Crystal & Space group & Theory & Result \\
\hline
AgPoBr$_4$ & Cccm & r2SCAN+rVV10 & mean atoms-in-molecules (AIM) basin volume for Ag 19.9 Å³; mean atoms-in-molecules (AIM) basin volume for Po 24.7 Å³; mean atoms-in-molecules (AIM) basin volume for Br 36.0 Å³ \\
Li$_2$CePaSe$_4$ & P2/m & DFT (r2SCAN) & mean atoms-in-molecules (AIM) basin volume for Li 4.2 Å³; mean atoms-in-molecules (AIM) basin volume for Ce 21.1 Å³; mean atoms-in-molecules (AIM) basin volume for Pa 22.5 Å³; mean atoms-in-molecules (AIM) basin volume for Se 36.2 Å³ \\
Hf$_3$GeC$_2$ & P6$_3$/mmc & DFT (r2SCAN) & mean atoms-in-molecules (AIM) basin volume for Hf 12.4 Å³; mean atoms-in-molecules (AIM) basin volume for Ge 23.4 Å³; mean atoms-in-molecules (AIM) basin volume for C 14.0 Å³ \\
Ca$_3$Mn$_2$WO$_9$ & P2$_1$/c & r2SCAN+U & mean atoms-in-molecules (AIM) basin volume for Ca 11.3 Å³; mean atoms-in-molecules (AIM) basin volume for Mn 7.8 Å³; mean atoms-in-molecules (AIM) basin volume for W 8.4 Å³; mean atoms-in-molecules (AIM) basin volume for O 12.7 Å³ \\
LaPdAs & P6$_3$/mmc & DFT (r2SCAN) & mean atoms-in-molecules (AIM) basin volume for La 21.4 Å³; mean atoms-in-molecules (AIM) basin volume for Pd 21.7 Å³; mean atoms-in-molecules (AIM) basin volume for As 24.2 Å³ \\
Zr$_6$AuIn & P4/mmm & DFT (r2SCAN) & mean atoms-in-molecules (AIM) basin volume for Zr 19.1 Å³; mean atoms-in-molecules (AIM) basin volume for Au 29.8 Å³; mean atoms-in-molecules (AIM) basin volume for In 28.4 Å³ \\
ZrPd$_4$Pt$_3$ & Immm & DFT (r2SCAN) & mean atoms-in-molecules (AIM) basin volume for Zr 11.4 Å³; mean atoms-in-molecules (AIM) basin volume for Pd 15.2 Å³; mean atoms-in-molecules (AIM) basin volume for Pt 17.7 Å³ \\
Sc$_2$ZrS & R3m & DFT (r2SCAN) & mean atoms-in-molecules (AIM) basin volume for Sc 13.8 Å³; mean atoms-in-molecules (AIM) basin volume for Zr 33.8 Å³; mean atoms-in-molecules (AIM) basin volume for S 23.1 Å³ \\
La2Ru3IrGe4 & P-4m2 & DFT (r2SCAN) & mean atoms-in-molecules (AIM) basin volume for La 21.1 Å³; mean atoms-in-molecules (AIM) basin volume for Ru 18.8 Å³; mean atoms-in-molecules (AIM) basin volume for Ir 21.6 Å³; mean atoms-in-molecules (AIM) basin volume for Ge 17.0 Å³ \\
TaV$_2$Ru$_3$ & P4/mmm & DFT (r2SCAN) & mean atoms-in-molecules (AIM) basin volume for Ta 14.8 Å³; mean atoms-in-molecules (AIM) basin volume for V 8.9 Å³; mean atoms-in-molecules (AIM) basin volume for Ru 17.5 Å³ \\
spinel manganese ferrite & - & r2SCAN+U & mean atoms-in-molecules (AIM) basin volume for Mn 11.6 Å³; mean atoms-in-molecules (AIM) basin volume for Fe 7.6 Å³; mean atoms-in-molecules (AIM) basin volume for O 12.7 Å³ \\
CuInCrS$_4$ & Imma & DFT (r2SCAN) & mean atoms-in-molecules (AIM) basin volume for Cu 14.1 Å³; mean atoms-in-molecules (AIM) basin volume for In 14.4 Å³; mean atoms-in-molecules (AIM) basin volume for Cr 9.7 Å³; mean atoms-in-molecules (AIM) basin volume for S 23.7 Å³ \\
Y$_3$Mg$_2$RhIr$_2$In & Amm2 & DFT (r2SCAN) & mean atoms-in-molecules (AIM) basin volume for Y 15.7 Å³; mean atoms-in-molecules (AIM) basin volume for Mg 6.9 Å³; mean atoms-in-molecules (AIM) basin volume for Rh 34.0 Å³; mean atoms-in-molecules (AIM) basin volume for Ir 34.9 Å³; mean atoms-in-molecules (AIM) basin volume for In 21.8 Å³ \\
1T-HfTe2 & P-3m1 & r2SCAN+rVV10 & mean atoms-in-molecules (AIM) basin volume for Hf 14.8 Å³; mean atoms-in-molecules (AIM) basin volume for Te 38.9 Å³ \\
C$_{13}$H$_{11}$CuN$_3$O$_6$ & P$\bar{1}$ & r2SCAN+rVV10 & mean atoms-in-molecules (AIM) basin volume for Cu 10.7 Å³; mean atoms-in-molecules (AIM) basin volume for C 9.0 Å³; mean atoms-in-molecules (AIM) basin volume for O 16.1 Å³; mean atoms-in-molecules (AIM) basin volume for N 12.8 Å³; mean atoms-in-molecules (AIM) basin volume for H 4.8 Å³ \\
BaMn$_4$O$_8$ & I4/m & r2SCAN+U & mean atoms-in-molecules (AIM) basin volume for Ba 21.1 Å³; mean atoms-in-molecules (AIM) basin volume for Mn 7.3 Å³; mean atoms-in-molecules (AIM) basin volume for O 11.7 Å³ \\
Y$_8$AgGe$_3$Te$_4$ & R$\bar{3}$m & r2SCAN+rVV10 & mean atoms-in-molecules (AIM) basin volume for Y 16.8 Å³; mean atoms-in-molecules (AIM) basin volume for Ag 34.5 Å³; mean atoms-in-molecules (AIM) basin volume for Ge 35.9 Å³; mean atoms-in-molecules (AIM) basin volume for Te 40.5 Å³ \\
Sc$_6$FeRh$_5$ & Immm & DFT (r2SCAN) & mean atoms-in-molecules (AIM) basin volume for Sc 10.2 Å³; mean atoms-in-molecules (AIM) basin volume for Fe 18.8 Å³; mean atoms-in-molecules (AIM) basin volume for Rh 23.2 Å³ \\
LiBiBO3 & P-1 & DFT (r2SCAN) & mean atoms-in-molecules (AIM) basin volume for Li 3.0 Å³; mean atoms-in-molecules (AIM) basin volume for Bi 25.9 Å³; mean atoms-in-molecules (AIM) basin volume for B 1.6 Å³; mean atoms-in-molecules (AIM) basin volume for O 16.9 Å³ \\
Tl$_3$BSe$_3$ & P2$_1$/m & r2SCAN+rVV10 & mean atoms-in-molecules (AIM) basin volume for Tl 30.1 Å³; mean atoms-in-molecules (AIM) basin volume for B 7.5 Å³; mean atoms-in-molecules (AIM) basin volume for Se 30.7 Å³ \\
Ca5Pd6Ge6 & Im-3m & DFT (r2SCAN) & mean atoms-in-molecules (AIM) basin volume for Ca 13.9 Å³; mean atoms-in-molecules (AIM) basin volume for Pd 21.0 Å³; mean atoms-in-molecules (AIM) basin volume for Ge 23.8 Å³ \\
Ho$_4$Ni$_{13}$C$_4$ & Cmmm & DFT (r2SCAN) & mean atoms-in-molecules (AIM) basin volume for Ho 14.7 Å³; mean atoms-in-molecules (AIM) basin volume for Ni 12.8 Å³; mean atoms-in-molecules (AIM) basin volume for C 9.3 Å³ \\
SrMgUO$_5$ & C2/c & DFT (r2SCAN) & mean atoms-in-molecules (AIM) basin volume for Sr 18.3 Å³; mean atoms-in-molecules (AIM) basin volume for Mg 5.3 Å³; mean atoms-in-molecules (AIM) basin volume for U 14.1 Å³; mean atoms-in-molecules (AIM) basin volume for O 17.4 Å³ \\
Sc$_5$HfCo$_6$ & Cmmm & DFT (r2SCAN) & mean atoms-in-molecules (AIM) basin volume for Sc 10.7 Å³; mean atoms-in-molecules (AIM) basin volume for Hf 14.5 Å³; mean atoms-in-molecules (AIM) basin volume for Co 19.7 Å³ \\
FeNi$_3$Pd & P$\bar{1}$ & DFT (r2SCAN) & mean atoms-in-molecules (AIM) basin volume for Fe 10.4 Å³; mean atoms-in-molecules (AIM) basin volume for Ni 11.2 Å³; mean atoms-in-molecules (AIM) basin volume for Pd 14.8 Å³ \\
Zr$_2$Co$_2$Si & C2/c & DFT (r2SCAN) & mean atoms-in-molecules (AIM) basin volume for Zr 14.2 Å³; mean atoms-in-molecules (AIM) basin volume for Co 15.7 Å³; mean atoms-in-molecules (AIM) basin volume for Si 16.5 Å³ \\
CaPd5 & P6/mmm & DFT (r2SCAN) & mean atoms-in-molecules (AIM) basin volume for Ca 13.8 Å³; mean atoms-in-molecules (AIM) basin volume for Pd 18.7 Å³ \\
MgNi$_3$(P$_2$O$_7$)$_2$ & P2$_1$/c & r2SCAN+U & mean atoms-in-molecules (AIM) basin volume for Mg 5.7 Å³; mean atoms-in-molecules (AIM) basin volume for Ni 8.9 Å³; mean atoms-in-molecules (AIM) basin volume for P 2.8 Å³; mean atoms-in-molecules (AIM) basin volume for O 13.3 Å³ \\
Cs$_2$Au$_2$Hg & C2/c & DFT (r2SCAN) & mean atoms-in-molecules (AIM) basin volume for Cs 37.0 Å³; mean atoms-in-molecules (AIM) basin volume for Au 35.3 Å³; mean atoms-in-molecules (AIM) basin volume for Hg 37.8 Å³ \\
Sr$_8$Ag$_2$Ge & Cm & DFT (r2SCAN) & mean atoms-in-molecules (AIM) basin volume for Sr 33.7 Å³; mean atoms-in-molecules (AIM) basin volume for Ag 67.3 Å³; mean atoms-in-molecules (AIM) basin volume for Ge 58.4 Å³ \\
Ba$_2$ScTaS$_6$ & P2$_1$/c & DFT (r2SCAN) & mean atoms-in-molecules (AIM) basin volume for Ba 26.0 Å³; mean atoms-in-molecules (AIM) basin volume for Sc 10.0 Å³; mean atoms-in-molecules (AIM) basin volume for Ta 11.8 Å³; mean atoms-in-molecules (AIM) basin volume for S 27.7 Å³ \\
rock-salt HgTe & Fm-3m & r2SCAN+rVV10 & mean atoms-in-molecules (AIM) basin volume for Hg 24.3 Å³; mean atoms-in-molecules (AIM) basin volume for Te 30.9 Å³ \\